DFT results

hybrid DFT (HSE06) gives the (110) surface of BiNbO4 in Cmc21 (ending in O over Bi, O and O, from the bulk band edges) an ionization potential of 7.15 eV.
DFT (r2SCAN) predicts that the (001) surface of anglesite (lead(II) sulfate) (terminated by 2 O, with S beneath) has a tensile surface stress τ averaged over in-plane directions of -0.1 N/m.
r2SCAN+rVV10 gives a chemically disordered alloy of Ca4Bi0.467P1.533O in #139 a mean nearest-neighbour Ca–Bi distance of 3.25 Å and a mean nearest-neighbour Ca–P distance of 3.11 Å.
hybrid DFT (HSE06) gives the F–vacancy complex (F_O–V_O) in tetragonal germania a (+3/+1) defect level above the top of the valence band of 2.14 eV, a (+3/+1) defect level below the bottom of the conduction band of 1.60 eV, a (+1/0) defect level above the top of the valence band of 3.66 eV and a (+1/0) defect level below the bottom of the conduction band of 0.08 eV.
r2SCAN with HSE06 band edges gives a H interstitial defect in barium lanthanum niobium oxide (Ba2LaNbO6) in #12 a (+1/-1) defect level above the top of the valence band of 3.77 eV and a (+1/-1) defect level below the bottom of the conduction band of 0.81 eV.
hybrid DFT (HSE06) gives the Zn4P6N12Se(211) surface in #217 (terminated by half a plane of N, with N beneath, from the bulk band edges) an ionization potential of 7.59 eV.
DFT (r2SCAN) predicts that the (021) surface of Zr6GaC4 in Cmcm (ending in half a plane of Zr over ZrGa) has a vacuum work function of 3.36 eV.
DFT (r2SCAN) gives the (01-15) surface of Zr2Ru3Sb2 in R3m (ending in Zr over Ru and Sb, from the bulk band edges) an ionization potential of 3.31 eV.
DFT (r2SCAN) gives the (100) surface of Ru-Rh-Zn-Sn compound RuRhZnSn in #216 (terminated by half a plane of RuRh, with ZnSn beneath) an outward relaxation of surface Ru atoms relative to the slab center of -0.24 Å and an outward relaxation of surface Rh atoms relative to the slab center of -0.27 Å.
r2SCAN+rVV10 with HSE06 band edges gives Cl substituting for S in AuPS4 in #2 (2i site at (0.33, 0.97, 0.83), under the growth conditions most favorable for the defect) an energy of defect formation with the Fermi level at the gap centre of 1.01 eV.
DD-RSH-CAM gives a Ta-on-Ho antisite in M-type holmium tantalate (remark: 4f levels left out) a (-1/-2) defect level above the top of the valence band of 6.12 eV, a (-1/-2) defect level below the bottom of the conduction band of 0.85 eV, a (-2/-4) defect level above the top of the valence band of 6.40 eV and a (-2/-4) defect level below the bottom of the conduction band of 0.57 eV.
r2SCAN+rVV10 with HSE06 band edges gives Sn on Se's site in SnSiSe3 in P21/c (site 4e at 0.51 0.72 0.81) a PL FWHM (300 K, electron capture, initial charge 0) of 0.32 eV.